Computed values

Q: What does r2SCAN with HSE06 band edges give for a La atom occupying a Ca lattice site in CaMg3GeN4 (No. 8) (assuming phase equilibrium with the bulk decomposition products)?
A: The formation energy at the VBM for charge state +1 is -1.28 eV, the formation energy at the VBM for charge state 0 is 1.02 eV and the formation energy at the VBM for charge state -1 is 3.48 eV.

Q: What does r2SCAN+rVV10 with HSE06 band edges give for C on O's site in Au2O(SeO3)2 (Pba2) (site 2a at 0 0 0.69, in equilibrium with the phases into which the crystal would decompose) (remark: further charges may be stable)?
A: The formation energy at the VBM for charge state 0 is 4.26 eV, the formation energy at the VBM for charge state -1 is 7.46 eV and the formation energy at the VBM for charge state -2 is 11.08 eV.

Task: estimate the r²SCAN result for the (11-2) CaCr(PO4)2 surface (No. 12) (O-terminated, with O beneath).
Answer: E − E_VBM of occupied surface states 0.17 eV and direction-averaged surface stress (tensile positive) 1.1 N/m

Q: What does r²SCAN give for an Al atom occupying a Zr lattice site paired with a Hf atom occupying a Zr lattice site in monoclinic ZrO2?
A: The charge-state transition level (0/-) referenced to the VBM is 0.24 eV.

Task: estimate the r2SCAN+U result for the (10-2) MgFe(CO3)2 surface (No. 2) (terminated by 2 O, with MgFeC2O2 beneath).
Answer: surface energy 0.6 J m⁻²

Q: What does r²SCAN give for the (001) surface of PbIn2S4 (Pnma) (ending in S over PbS)?
A: The displacement of surface sulfur atoms away from the middle of the slab is 0.04 Å.

Q: What does r2SCAN with HSE06 band edges give for P vacancy in CuAu-ordered Ga2AsP (P-4m2) (in the growth that favours it most) (remark: further charges may be stable)?
A: The formation energy at the VBM for charge state -3 is 7.14 eV.

Task: estimate the r2SCAN+rVV10 with HSE06 band edges result for H at an interstitial site in ordered Cd0.75Zn0.25Te (No. 215).
Answer: charge-state transition level (+/-) referenced to the VBM 1.02 eV and charge-state transition level (+/-) under the CBM 0.69 eV

Task: estimate the PBE0 result for a Si atom occupying a Hf lattice site paired with a Ti atom occupying a Hf lattice site in ferroelectric orthorhombic HfO2 (remark: Si_Hf–Ti_Hf(-4) may not be converged).
Answer: charge-state transition level (3-/4-) referenced to the VBM 5.92 eV

Task: estimate the r²SCAN result for the (110) surface of NdRh3C (Pm-3m) (ending in half a plane of Rh over NdRhC).
Answer: WF 3.6 eV

Q: What does r²SCAN give for the neutral Cu vacancy in güggenite (Cu2MgO3) (Cu-rich)?
A: The formation energy without structural relaxation is 3.11 eV and the net magnetic moment change Δμ is 1 μ_B.

Task: estimate the r²SCAN result for TiCoB3 (No. 63).
Answer: ΔH_f -0.8 eV per atom

Task: estimate the HSE result for Li at an interstitial site in diamond-cubic Ge (No. 227).
Answer: net magnetic moment of the defect with charge +1 0 μ_B

Q: What does HSE give for a Sb atom occupying a Sn lattice site in Sn2O(CN2) (No. 56) (remark: further charges may be stable)?
A: The charge-state transition level (+/3-) referenced to the VBM is 1.47 eV and the charge-state transition level (+/3-) under the CBM is 0.52 eV.

Q: What does HSE give for the (101) surface of triclinic CuWO4 (P-1) (ending in O over O, from the bulk band edges)?
A: The electron affinity (EA) is 5.8 eV.

Task: estimate the HSE result for C on As's site next to C on As's site in cubic BAs (F-43m).
Answer: metastable charge-state transition level (0/-) referenced to the VBM 0.45 eV, metastable charge-state transition level (0/-) under the CBM 1.37 eV, metastable charge-state transition level (-/2-) referenced to the VBM 0.30 eV and metastable charge-state transition level (-/2-) under the CBM 1.53 eV

Task: estimate the HSE result for a Cl atom occupying an O lattice site paired with a Na atom occupying a Cu lattice site in cuprite (Cu2O).
Answer: net magnetic moment of the defect with charge +1 0 μ_B

Q: What does r²SCAN give for the (001) MnSnSb surface (No. 69) (terminated by half a layer of Sn, with Sb beneath)?
A: The WF is 4.3 eV.

Task: estimate the HSE result for a Cl atom occupying an O lattice site in Ti3GeO8 (No. 21) (Wyckoff position 8l (0.25, 0.46, 0.75)) (remark: further charges may be stable).
Answer: charge-state transition level (+/0) referenced to the VBM 3.66 eV and charge-state transition level (+/0) under the CBM 0.31 eV

Q: What does HSE give for the O vacancy in rock-salt CaO (remark: further charges may be stable)?
A: The charge-state transition level (2+/+) referenced to the VBM is 2.13 eV, the charge-state transition level (2+/+) under the CBM is 3.18 eV, the charge-state transition level (+/0) referenced to the VBM is 3.87 eV and the charge-state transition level (+/0) under the CBM is 1.44 eV.

Q: What does r²SCAN give for a random mixed crystal of Ag1.467Cu0.533ZnSnS4 (No. 121)?
A: The mixing energy per atom (ΔE_mix) is 8.2 meV atom⁻¹, the enthalpic interaction parameter is 0.168 eV per shared site, the ρ_calc is 4.75 g/cm³ and the volume in excess of the Vegard's law prediction is -0.1 %.

Q: What does PBE0 give for Zr on Sc's site next to interstitial H in cubic Sc2O3 (Ia-3)?
A: The charge-state transition level (2+/0) referenced to the VBM is 3.83 eV and the charge-state transition level (0/2-) referenced to the VBM is 5.87 eV.

Q: What does r²SCAN give for the (103) surface of Cr3Al4 (I4/mmm) (ending in half a plane of Cr over Cr and Al)?
A: The WF is 4.0 eV.

Task: estimate the r2SCAN with HSE06 band edges result for a Nb atom occupying a Ti lattice site in orthorhombic Y2TiO5 (No. 62).
Answer: photoluminescence linewidth at 300 K for recombination of a valence-band hole with the defect in charge state 0 0.64 eV

Q: What does r²SCAN give for the (0001) ordered ZrSb0.5P0.5 surface (No. 194) (Sb-terminated, with Zr beneath)?
A: The WF is 5.3 eV.

Task: estimate the r²SCAN result for antiperovskite Yb3SnO (No. 221).
Answer: nearest-neighbour bond length d(Yb–O) 2.38 Å and nearest-neighbour bond length d(Yb–Sn) 3.36 Å

Task: estimate the r2SCAN with HSE06 band edges result for a Na antisite on the Ag site in Na3AgO2 (No. 72) (in the growth regime where the defect forms most readily).
Answer: formation energy (E_F = E_g/2) 0.31 eV

Task: estimate the r2SCAN+rVV10 with HSE06 band edges result for the Nb vacancy in NbSe2Cl2 (No. 2) (in the growth regime where the defect forms most readily) (remark: further charges may be stable).
Answer: formation energy at the VBM for charge state -1 2.42 eV, formation energy at the VBM for charge state -2 4.01 eV and formation energy at the VBM for charge state -3 6.06 eV

Q: What does r²SCAN give for the (150) TlFe2S2 surface (No. 63) (S-terminated, with TlFe2 beneath)?
A: The calculated surface gap is 0.00 eV.

Task: estimate the r²SCAN result for the (101) RhSbO4 surface (No. 109) (terminated by half a layer of Sb, with O beneath).
Answer: average surface energy 1.71 J m⁻² and average isotropic surface stress (positive = tensile) 1.4 N/m

Task: estimate the HSE result for the (101) RbBaMnO4 surface (No. 62) (terminated by 2 O, with Rb beneath, from the bulk band edges).
Answer: electron affinity (EA) 1.9 eV

Q: What does r2SCAN+rVV10 with HSE06 band edges give for Se on Zn's site in Zn4Te3Se (P-43m)?
A: The no. of unpaired electrons for defect charge +2 is 0.00, the no. of unpaired electrons for defect charge +1 is 1, the no. of unpaired electrons for defect charge 0 is 0.00 and the no. of unpaired electrons for defect charge -2 is 0.00.